With GGA-PBE, we obtain for InAl₃P₂As₂ in Pm, #6 a minimum first-shell distance around Al of 2.425 Å and a longest Al–neighbour distance in the first coordination sphere of 2.495 Å.